DFT results

HSE06 with spin–orbit coupling predicts that electrons in Cs3Ta(O2)4 in I-42m has a maximum power factor per unit relaxation time (PF/τ) at 300 K of 11 ×10¹⁰ W/(m K² s), a maximum power factor per unit relaxation time (PF/τ) at 600 K of 25 ×10¹⁰ W/(m K² s) and a maximum power factor per unit relaxation time (PF/τ) at 900 K of 31 ×10¹⁰ W/(m K² s). HSE06 with spin–orbit coupling gives p-type carriers in trigonal Zn₅Se₄S in P3m1, trigonal a maximum power factor per unit relaxation time (PF/τ) at 300 K of 3.0 ×10¹⁰ W/(m K² s), a maximum power factor per unit relaxation time (PF/τ) at 600 K of 12 ×10¹⁰ W/(m K² s) and a maximum power factor per unit relaxation time (PF/τ) at 900 K of 25 ×10¹⁰ W/(m K² s). r²SCAN with spin–orbit coupling gives CB electrons in triclinic zinc molybdenum oxide (remark: The electrons are so heavy that they may hop rather than move in bands, which the calculation assumes) a maximum power factor per unit relaxation time (PF/τ) at 900 K of 6.9 ×10¹⁰ W/(m K² s). r²SCAN with spin–orbit coupling predicts that p-type carriers in hexagonal SiP₂O₇ (silicon diphosphate) in P6₃/m, hexagonal has a maximum power factor per unit relaxation time (PF/τ) at 300 K of 24 ×10¹⁰ W/(m K² s), a maximum power factor per unit relaxation time (PF/τ) at 600 K of 37 ×10¹⁰ W/(m K² s) and a maximum power factor per unit relaxation time (PF/τ) at 900 K of 39 ×10¹⁰ W/(m K² s). r²SCAN with spin–orbit coupling predicts that CB electrons in tetragonal Sc₂Zr₈O₁₉ in P-4m2, tetragonal has a maximum power factor per unit relaxation time (PF/τ) at 300 K of 2.3 ×10¹⁰ W/(m K² s), a maximum power factor per unit relaxation time (PF/τ) at 600 K of 4.5 ×10¹⁰ W/(m K² s) and a maximum power factor per unit relaxation time (PF/τ) at 900 K of 6.6 ×10¹⁰ W/(m K² s). r²SCAN with spin–orbit coupling gives p-type carriers in monoclinic LiGaW₂O₈ in P2/c, monoclinic (remark: The holes are so heavy that they may hop rather than move in bands, which the calculation assumes) a maximum power factor per unit relaxation time (PF/τ) at 600 K of 22 ×10¹⁰ W/(m K² s) and a maximum power factor per unit relaxation time (PF/τ) at 900 K of 21 ×10¹⁰ W/(m K² s). HSE06 with spin–orbit coupling predicts that p-type carriers in monoclinic C₃H₁₁AlOSi in C2/c, monoclinic has a maximum power factor per unit relaxation time (PF/τ) at 300 K of 11 ×10¹⁰ W/(m K² s), a maximum power factor per unit relaxation time (PF/τ) at 600 K of 16 ×10¹⁰ W/(m K² s) and a maximum power factor per unit relaxation time (PF/τ) at 900 K of 17 ×10¹⁰ W/(m K² s). r²SCAN with spin–orbit coupling predicts that p-type carriers in hexagonal Ba₃Te₂O₉ in P6₃/mmc, hexagonal has a maximum power factor per unit relaxation time (PF/τ) at 300 K of 12 ×10¹⁰ W/(m K² s), a maximum power factor per unit relaxation time (PF/τ) at 600 K of 16 ×10¹⁰ W/(m K² s) and a maximum power factor per unit relaxation time (PF/τ) at 900 K of 18 ×10¹⁰ W/(m K² s).